formula & space group & case & functional & remark & defect formation energy [eV] \\
\hline
W$_3$Mo & Fm$\bar{3}$m & neutral vacant W site (VW) (next to 4 Mo and 4 W), in the molybdenum-rich limit, using a cell of 32 atoms & DFT (PBEsol) & doubtful & 3.2 \\
La$_2$YIn$_3$Te$_6$ & C2/m & neutral vacant In site (VIn) (site 1 of 2), 36-atom simulation cell, with respect to the elemental phases & TM & doubtful: it includes the strain energy of another functional's geometry & 0.3 \\